Simulation summary

| Compound | Space group | Case | Theory | Remark | Result |
|---|---|---|---|---|---|
| ferroelectric orthorhombic hafnium(IV) oxide | - | substitutional Ta impurity at the Hf site complexed with a substitutional La impurity at the Hf site, lowest-energy configuration for each charge state | r2SCAN | not checked against measurements | lowest principal value of the elastic dipole (positive if it expands the crystal) (charge 0) 12.2 eV; middle principal value of the elastic dipole (positive if it expands the crystal) (charge 0) 13.9 eV; highest principal value of the elastic dipole (positive if it expands the crystal) (charge 0) 21.0 eV |
| α-aluminum(III) oxide | R-3c, No. 167 | substitutional Zr impurity at the Al site complexed with a substitutional Ca impurity at the Al site, lowest-energy configuration for each charge state | HSE06 | the supercell may bias an open shell's anisotropy; not checked against measurements | lowest principal value of the elastic dipole (positive if it expands the crystal) (charge +1, Fermi level at the valence band top) 35.5 eV; middle principal value of the elastic dipole (positive if it expands the crystal) (charge +1, Fermi level at the valence band top) 36.4 eV; highest principal value of the elastic dipole (positive if it expands the crystal) (charge +1, Fermi level at the valence band top) 40.6 eV |
| 4H-carborundum | - | substitutional vanadium impurity at the Si site complexed with a substitutional Cl impurity at the C site, lowest-energy configuration for each charge state | r2SCAN | the spin is unsure; not checked against measurements | lowest principal value of the elastic dipole (positive if it expands the crystal) (charge +1, Fermi level at the valence band top) 9.5 eV; middle principal value of the elastic dipole (positive if it expands the crystal) (charge +1, Fermi level at the valence band top) 26.6 eV; highest principal value of the elastic dipole (positive if it expands the crystal) (charge +1, Fermi level at the valence band top) 28.3 eV |
| wurtzite gallium mononitride | P6_3mc, No. 186 | interstitial N complexed with a substitutional Ge impurity at the Ga site, lowest-energy configuration for each charge state | DD-r2SCAN | not checked against measurements | lowest principal value of the elastic dipole (positive if it expands the crystal) (charge 0) 9.2 eV; middle principal value of the elastic dipole (positive if it expands the crystal) (charge 0) 11.0 eV; highest principal value of the elastic dipole (positive if it expands the crystal) (charge 0) 21.9 eV |